ZrO2(001) (baddeleyite type) with a Fe(110) overlayer by r2SCAN+rVV10 with HSE06 band edges -> barrier height Φ_Bn 1.40 eV
paratellurite-structured TeO2(100) with a TiAl(101) overlayer by r2SCAN+rVV10 with HSE06 band edges (remark: the interface didn't stay intact) -> barrier height Φ_Bn 1.21 eV
CoPt(100) contact to HfSe3(001) by r2SCAN+rVV10 with HSE06 band edges (remark: this method failed a lab check: a barrier's change between two metals on one substrate) -> barrier height Φ_Bn 0.16 eV, barrier height Φ_Bp 0.66 eV
ZrRuSi on Ge(111) by r2SCAN with HSE06 band edges (remark: this method failed its lab check) -> barrier height Φ_Bn 0.50 eV, barrier height Φ_Bp 0.15 eV
TiSi2 on GaN(0001) by r2SCAN with HSE06 band edges (remark: this method failed its lab check) -> barrier height Φ_Bn 0.81 eV, barrier height Φ_Bp 2.34 eV
Cu2Sb/Ga2AsSb(110) Schottky contact by r2SCAN with HSE06 band edges (remark: this method failed its lab check) -> barrier height Φ_Bn 0.16 eV, barrier height Φ_Bp 0.25 eV
P21/m TaSe3(001) on Fddd Ag2SeO4(011) by r2SCAN+rVV10 with HSE06 band edges (remark: this method failed a lab check: a barrier's change between two metals on one substrate) -> barrier height Φ_Bn 1.05 eV, barrier height Φ_Bp 0.99 eV
TiSi(210) contact to AgSbF6(100) by r2SCAN+rVV10 with HSE06 band edges (remark: this method failed a lab check: a barrier's change between two metals on one substrate) -> barrier height Φ_Bn 0.17 eV, barrier height Φ_Bp 3.17 eV